Simulation summary

Er3CuAu2Al3(10-10) [P-62m]
functional: r²SCAN
E_vac − EF: 3.35 eV

CuZnGaTe3 [Cm]
functional: HSE06
theoretical smallest direct gap: 1.10 eV
theoretical fundamental gap including spin–orbit effects: 0.93 eV
mass per unit volume: 5.72 g cm⁻³
energy relative to competing phases: 13 meV atom⁻¹

VFe3Si2(10-14) [P-3m1]
functional: r²SCAN
surface formation energy: 2.12 J/m^2

CdSnSbP(110) [Cc]
functional: r²SCAN+rVV10
remark: may be polar
surface formation energy: 0.65 J/m^2

ordered Mg0.25Hg0.75Te [I-42m]
functional: r²SCAN+rVV10
mass per unit volume: 6.86 g cm⁻³
energy relative to competing phases: 13 meV atom⁻¹
atomization energy per atom: 2.12 eV atom⁻¹

Mg8Cd23SiSe32 [P-42m]
functional: HSEsol
theoretical fundamental gap including spin–orbit effects: 0.79 eV
mass per unit volume: 5.05 g cm⁻³
energy relative to competing phases: 43 meV atom⁻¹

LaMgAuP2 [P3m1]
functional: r²SCAN
shear modulus μ: 41 GPa
Young's modulus E: 106 GPa

ordered NaIn0.5Al0.5S2 [I-4]
functional: HSE06+D3
enthalpy of formation: -1.20 eV atom⁻¹